Within r2SCAN meta-GGA, Hf3Ru2Ir (space group No. 123) is found to have a basal-plane resistivity due to electron-phonon scattering at room temperature of 27.37 uOhm cm, a 300 K lattice-scattering resistivity along c of 36.72 uOhm cm, a dimensionless electron–phonon coupling λ_el-ph of 0.508 and an electron mean free path λ (300 K) of 6.885 nm.
V3B2 (space group No. 127) was studied in r2SCAN meta-GGA, where its basal-plane resistivity due to electron-phonon scattering at room temperature equals 12.17 uOhm cm, its 300 K lattice-scattering resistivity along c equals 6.934 uOhm cm, its dimensionless electron–phonon coupling λ_el-ph equals 0.180 and its electron mean free path λ (300 K) equals 15.44 nm. In the lab, it shows a resistivity of 19 μΩ cm.
Within DFT (PBEsol), YAgAs (space group No. 194) (constrained to the YPdAs lattice) is found to have a basal-plane resistivity due to electron-phonon scattering at room temperature of 61.93 uOhm cm, a 300 K lattice-scattering resistivity along c of 39.36 uOhm cm, a dimensionless electron–phonon coupling λ_el-ph of 0.645 and an electron mean free path λ (300 K) of 3.061 nm.
Within DFT (PBEsol), HfPdNi2Ge2 (space group No. 99) (+2% (001) biaxial strain) is found to have a basal-plane resistivity due to electron-phonon scattering at room temperature of 52.74 uOhm cm, a 300 K lattice-scattering resistivity along c of 87.87 uOhm cm, a dimensionless electron–phonon coupling λ_el-ph of 0.829 and an electron mean free path λ (300 K) of 2.095 nm.
Within r2SCAN meta-GGA, InAuNiSn (space group P3m1) is found to have a basal-plane resistivity due to electron-phonon scattering at room temperature of 6.969 uOhm cm, a 300 K lattice-scattering resistivity along c of 19.51 uOhm cm, a dimensionless electron–phonon coupling λ_el-ph of 0.414 and an electron mean free path λ (300 K) of 11.37 nm.
YPtP (space group No. 187) was studied in DFT (PBEsol), where its basal-plane resistivity due to electron-phonon scattering at room temperature equals 32.56 uOhm cm, its 300 K lattice-scattering resistivity along c equals 25.86 uOhm cm, its dimensionless electron–phonon coupling λ_el-ph equals 0.459 and its electron mean free path λ (300 K) equals 6.391 nm.